{"formula": "MnIrCoSi", "sg": "Imm2", "xc": "DFT-PBEsol", "polycrystalline longitudinal sound velocity [km s⁻¹]": 5.691, "polycrystalline shear wave velocity [km s⁻¹]": 2.754, "Debye temperature ΘD from the average sound velocity [K]": 400.9}
{"formula": "Sn₂SO₃", "sg": "R-3m", "xc": "DFT-PBEsol", "polycrystalline longitudinal sound velocity [km s⁻¹]": 5.105, "polycrystalline shear wave velocity [km s⁻¹]": 2.932, "Debye temperature ΘD from the average sound velocity [K]": 380.9}
{"formula": "CsRbV₂N₄", "sg": "F-43m", "xc": "DFT-PBEsol", "polycrystalline longitudinal sound velocity [km s⁻¹]": 6.109, "polycrystalline shear wave velocity [km s⁻¹]": 3.023, "Debye temperature ΘD from the average sound velocity [K]": 388.7}
{"formula": "LiCd2GaSe3S", "sg": "Cm", "xc": "DFT-PBEsol", "polycrystalline longitudinal sound velocity [km s⁻¹]": 3.788, "polycrystalline shear wave velocity [km s⁻¹]": 1.868, "Debye temperature ΘD from the average sound velocity [K]": 214.2}
{"formula": "Pt₇ZnCu", "sg": "P312", "xc": "hybrid DFT (HSE06)", "polycrystalline longitudinal sound velocity [km s⁻¹]": 4.295, "polycrystalline shear wave velocity [km s⁻¹]": 2.046, "Debye temperature ΘD from the average sound velocity [K]": 280.1}
{"formula": "BaS", "sg": "F-43m", "xc": "AM05", "polycrystalline longitudinal sound velocity [km s⁻¹]": 3.308, "polycrystalline shear wave velocity [km s⁻¹]": 1.137, "Debye temperature ΘD from the average sound velocity [K]": 110.1}
{"formula": "SnGe₇Te₄", "sg": "Cm", "xc": "r²SCAN+rVV10", "polycrystalline longitudinal sound velocity [km s⁻¹]": 3.387, "polycrystalline shear wave velocity [km s⁻¹]": 1.920, "Debye temperature ΘD from the average sound velocity [K]": 207.7}
{"formula": "LiZnCdGaSe4", "sg": "I-4", "xc": "DFT-PBEsol", "polycrystalline longitudinal sound velocity [km s⁻¹]": 3.869, "polycrystalline shear wave velocity [km s⁻¹]": 1.969, "Debye temperature ΘD from the average sound velocity [K]": 227.3}
{"formula": "RhCo₃", "sg": "Pm-3m", "xc": "PET-OMat-S (machine-learned potential)", "polycrystalline longitudinal sound velocity [km s⁻¹]": 4.894, "polycrystalline shear wave velocity [km s⁻¹]": 2.975, "Debye temperature ΘD from the average sound velocity [K]": 428.9}
{"formula": "TiCu₅", "sg": "F-43m", "xc": "EAM (force field)", "polycrystalline longitudinal sound velocity [km s⁻¹]": 4.704, "polycrystalline shear wave velocity [km s⁻¹]": 2.495, "Debye temperature ΘD from the average sound velocity [K]": 351.9}
{"formula": "Li₃TeF", "sg": "Pm-3m", "xc": "DFT (LDA)", "polycrystalline longitudinal sound velocity [km s⁻¹]": 4.885, "polycrystalline shear wave velocity [km s⁻¹]": 2.973, "Debye temperature ΘD from the average sound velocity [K]": 406.9}
{"formula": "Cs2MgCdSbAs", "sg": "I212121", "xc": "DFT-PBEsol", "polycrystalline longitudinal sound velocity [km s⁻¹]": 2.695, "polycrystalline shear wave velocity [km s⁻¹]": 1.599, "Debye temperature ΘD from the average sound velocity [K]": 164.4}
{"formula": "K₄CuAgSb₂", "sg": "C2/m", "xc": "SOGGA", "polycrystalline longitudinal sound velocity [km s⁻¹]": 2.970, "polycrystalline shear wave velocity [km s⁻¹]": 1.609, "Debye temperature ΘD from the average sound velocity [K]": 168.4}
{"formula": "Ta₃Mo₃CN₅", "sg": "P2", "xc": "DFT-PBEsol", "polycrystalline longitudinal sound velocity [km s⁻¹]": 7.442, "polycrystalline shear wave velocity [km s⁻¹]": 4.368, "Debye temperature ΘD from the average sound velocity [K]": 662.0}
{"formula": "MnBe₅Te₆", "sg": "Cm", "xc": "DFT (r2SCAN)", "polycrystalline longitudinal sound velocity [km s⁻¹]": 4.468, "polycrystalline shear wave velocity [km s⁻¹]": 2.578, "Debye temperature ΘD from the average sound velocity [K]": 295.2}
{"formula": "BaEuH₂Cl₂", "sg": "Imma", "xc": "vdW-DF2", "polycrystalline longitudinal sound velocity [km s⁻¹]": 3.737, "polycrystalline shear wave velocity [km s⁻¹]": 2.082, "Debye temperature ΘD from the average sound velocity [K]": 244.9}